First-principles data

RPBE+D3 predicts that a 2D sheet of Bi2Te2S (bilayer, 180° twist, Te on top of Te) has a valence band maximum below the vacuum level of 5.25 eV.
PBE+D3(BJ) predicts that a 2D sheet of PtO2 (bilayer, parallel stacking, O above subsurface O) has a bilayer E_bind per unit area of 0.424 J m⁻².